Calculations on a Mn-on-La substitution in hexagonal La2O3 (space group P-3m1) (net spin 2 μB at charge +2 and 3 μB at charge +1) with HISS (remark: one charge is never the lowest (negative U); the carrier changes its orbital on the way; the host also self-traps holes; from an extrapolated curve; such barriers missed their lab check, and real ones can be far lower) yield a hole capture barrier E_b (classical, CCD, initial charge state q = +1) of 0.00 eV. Calculations on a H interstitial defect in 4H-SiC (net spin 1 μB at charge 0 and 0 μB at charge -1, in a metastable form at charge -1) with HISS (remark: one charge is never the lowest (negative U); such barriers missed their lab check, and real ones can be far lower) yield an electron capture barrier E_b (classical, CCD, initial charge state q = 0) of 0.65 eV, a Marcus-theory energy barrier to electron capture, initial charge 0 of 0.60 eV and a nonradiative hole capture barrier in the Marcus approximation, charge state -1 before capture of 0.16 eV. With r2SCAN, we obtain for an Ag-on-Ga substitution in monoclinic ZnGaInO4 (space group P2/m) (with its cations ordered, net spin 1 μB at charge +1 and 0 μB at charge 0) (remark: one charge would lose its carrier to a band; depends on the cell's size; from an extrapolated curve; such barriers missed their lab check, and real ones can be far lower) an electron capture barrier E_b (classical, CCD, initial charge state q = +1) of 1.80 eV, a Marcus-theory energy barrier to electron capture, initial charge +1 of 2.28 eV and a nonradiative hole capture barrier in the Marcus approximation, charge state 0 before capture of 0.15 eV. With r2SCAN, we obtain for a substitutional Pt atom in c-Si (net spin 0 μB at charge +2 and 1 μB at charge +1) (remark: one charge would lose its carrier to a band; from an extrapolated curve; such barriers missed their lab check, and real ones can be far lower) a hole capture barrier E_b (classical, CCD, initial charge state q = +1) of 0.11 eV. Calculations on Co on Hf's site in monoclinic HfO2 (space group P21/c) (net spin 3 μB at charge +2 and 2 μB at charge +1, in a metastable form at charge +1) with HISS (remark: the same atoms are lower as another defect; the spin is unsure; a lower electronic state was found; a real capture probably passes through an excited state; the host also self-traps holes; such barriers missed their lab check, and real ones can be far lower) yield a hole capture barrier E_b (classical, CCD, initial charge state q = +1) of 0.01 eV and a nonradiative hole capture barrier in the Marcus approximation, charge state +1 before capture of 0.01 eV. Calculations on a N interstitial in β-Si3N4 (net spin 0 μB at charge +1 and 1 μB at charge 0) with r2SCAN (remark: such barriers missed their lab check, and real ones can be far lower) yield a hole capture barrier E_b (classical, CCD, initial charge state q = 0) of 0.03 eV and a nonradiative hole capture barrier in the Marcus approximation, charge state 0 before capture of 0.03 eV. With r2SCAN, we obtain for a vacancy of As in zinc-blende GaAs (space group F-43m) (net spin 0 μB at charge +1 and 1 μB at charge 0) (remark: one charge is never the lowest (negative U); the carrier changes its orbital on the way; from an extrapolated curve; such barriers missed their lab check, and real ones can be far lower) an electron capture barrier E_b (classical, CCD, initial charge state q = +1) of 0.01 eV. Calculations on a Si-on-N substitution in hexagonal GaN (net spin 1 μB at charge 0 and 0 μB at charge -1) with HISS (remark: from an extrapolated curve; such barriers missed their lab check, and real ones can be far lower) yield a hole capture barrier E_b (classical, CCD, initial charge state q = -1) of 1.17 eV. With r2SCAN, we obtain for a substitutional Au atom in alpha-Ge (net spin 0 μB at charge -1 and 1 μB at charge -2) (remark: the spin is unsure; one charge would lose its carrier to a band; from an extrapolated curve; such barriers missed their lab check, and real ones can be far lower) a hole capture barrier E_b (classical, CCD, initial charge state q = -2) of 0.73 eV. With r2SCAN, we obtain for a Co-on-Hf substitution in monoclinic ZrHfO4 (space group Pc) (net spin 5 μB at charge 0 and 4 μB at charge -1) (remark: the same atoms are lower as another defect; the spin is unsure; the host also self-traps holes; such barriers missed their lab check, and real ones can be far lower) a hole capture barrier E_b (classical, CCD, initial charge state q = -1) of 0.00 eV and a nonradiative hole capture barrier in the Marcus approximation, charge state -1 before capture of 0.00 eV. Calculations on a N-on-Si substitution in zinc-blende SiGe (space group F-43m) (an ordered alloy, net spin 1 μB at charge 0 and 0 μB at charge -1, in a metastable form at charge -1) with DD-r2SCAN (remark: the same atoms are lower as another defect; such barriers missed their lab check, and real ones can be far lower) yield an electron capture barrier E_b (classical, CCD, initial charge state q = 0) of 0.49 eV and a Marcus-theory energy barrier to electron capture, initial charge 0 of 0.44 eV. Calculations on a Be-on-In substitution in c-In2O3 (on the In site with 6 O neighbours at a mean 2.19 Å, net spin 2 μB at charge +1 and 1 μB at charge 0) with HISS (remark: the same atoms are lower as another defect; such barriers missed their lab check, and real ones can be far lower) yield an electron capture barrier E_b (classical, CCD, initial charge state q = +1) of 0.14 eV and a Marcus-theory energy barrier to electron capture, initial charge +1 of 0.16 eV. With DD-r2SCAN, we obtain for a vacancy of O in HfSiO4 (space group I41/amd) (net spin 0 μB at charge 0 and 1 μB at charge -1) (remark: one charge is never the lowest (negative U); the carrier changes its orbital on the way; from an extrapolated curve; such barriers missed their lab check, and real ones can be far lower) an electron capture barrier E_b (classical, CCD, initial charge state q = 0) of 0.00 eV. Calculations on B on Si's site next to a vacancy of O in α-quartz SiO2 (space group P3221) (net spin 0 μB at charge +1 and 1 μB at charge 0, in a metastable form at charge 0) with HSE06 (remark: one vibration describes it poorly; from an extrapolated curve; such barriers missed their lab check, and real ones can be far lower) yield an electron capture barrier E_b (classical, CCD, initial charge state q = +1) of 0.08 eV and a Marcus-theory energy barrier to electron capture, initial charge +1 of 0.02 eV. Calculations on an As-on-O substitution in beta-Ga2O3 (space group C2/m) (on the O site with 3 Ga neighbours at a mean 1.91 Å, net spin 0 μB at charge +1 and 1 μB at charge 0, in a metastable form at charge +1) with DD-r2SCAN (remark: a lower electronic state was found; one charge is never the lowest (negative U); one vibration describes it poorly; from an extrapolated curve; such barriers missed their lab check, and real ones can be far lower) yield an electron capture barrier E_b (classical, CCD, initial charge state q = +1) of 0.03 eV and a Marcus-theory energy barrier to electron capture, initial charge +1 of 0.00 eV. With DD-r2SCAN, we obtain for a Zn-on-Si substitution in sinoite (Si2N2O) (net spin 3 μB at charge +1 and 2 μB at charge 0, in a metastable form at charge 0) (remark: the spin is unsure; from an extrapolated curve; such barriers missed their lab check, and real ones can be far lower) a hole capture barrier E_b (classical, CCD, initial charge state q = 0) of 0.06 eV.